## Cr3Fe3Ge2 (Amm2)
DFT-PBEsol results
ΔEf: -0.03 eV atom⁻¹

## CoPt2NiAl4 (Pm)
DFT-PBEsol results
ΔEf: -0.78 eV atom⁻¹

## InGa2AlS6 (Cm)
PBE+D3 results
ΔEf: -0.76 eV atom⁻¹

## hexagonal Ag3Au3Ga2 (P-6m2)
PBE+D3 results
remark: doubtful: it includes the strain energy of another functional's geometry
ΔEf: -0.08 eV atom⁻¹

## orthorhombic NiPtTi (Imm2)
PET-OMat-S (machine-learned potential) results
ΔEf: -0.69 eV atom⁻¹

## Cd6SeTe5 (P2/m)
PET-OMAD-S (machine-learned potential) results
ΔEf: -0.29 eV atom⁻¹

## tetragonal C2SiW (P-4m2)
SCAN results
ΔEf: 0.50 eV atom⁻¹

## 2H-CuInO2 (P63/mmc)
DFT-PBE results
ΔEf: -1.14 eV atom⁻¹

## monoclinic NbO6TiV (Cm)
DFT-PBE results
ΔEf: -2.65 eV atom⁻¹

## orthorhombic MoW (Imma), starting space group Imma
DFT (LDA) results
remark: doubtful: it includes the strain energy of another functional's geometry
ΔEf: 0.00 eV atom⁻¹

## orthorhombic AsGa2V5 (Pbam)
DFT-PBE results
ΔEf: -0.21 eV atom⁻¹

## orthorhombic Ag2Ga2SeTe3 (Fmm2)
DFT-PBEsol results
ΔEf: -0.08 eV atom⁻¹

## hexagonal Ir3Ru7 (P-6m2)
DFT (LDA) results
ΔEf: 0.00 eV atom⁻¹

## hexagonal PtSiV (P-62m)
PW91 results
remark: not the ground state; doubtful: it includes the strain energy of another functional's geometry
ΔEf: -0.58 eV atom⁻¹

## orthorhombic Al4MoW (F222)
DFT (LDA) results
remark: doubtful: it includes the strain energy of another functional's geometry
ΔEf: -0.12 eV atom⁻¹

## orthorhombic MgO4Zn3 (Pmm2)
LAK results
ΔEf: -2.08 eV atom⁻¹

## AlInGa6Sb6As2 (Imm2)
PET-OMat-S+D3(BJ) (machine-learned potential) results
ΔEf: -0.08 eV atom⁻¹

## tetragonal Al2O6SrTi (P4/mmm)
DFT-r2SCAN results
ΔEf: -2.88 eV atom⁻¹

## Bi3Se4Br (C2/m)
SevenNet-l3i5 (machine-learned potential) results
ΔEf: -0.44 eV atom⁻¹

## tetragonal CdO2SeZr (P4/mmm)
DFT-PBE results
remark: doubtful: it includes the strain energy of another functional's geometry
ΔEf: -1.79 eV atom⁻¹

## orthorhombic InNi2Sb (Pmma)
PET-OMat-S (machine-learned potential) results
ΔEf: -0.19 eV atom⁻¹

## orthorhombic CuNiO2Tl (Pnma)
PBE+U results
ΔEf: -0.59 eV atom⁻¹

## hexagonal Se4TaW (P-6m2)
DFT-PBE results
remark: doubtful: it includes the strain energy of another functional's geometry
ΔEf: -0.66 eV atom⁻¹

## tetragonal C2GeSi (P-4m2)
r²SCAN+rVV10 results
ΔEf: -0.01 eV atom⁻¹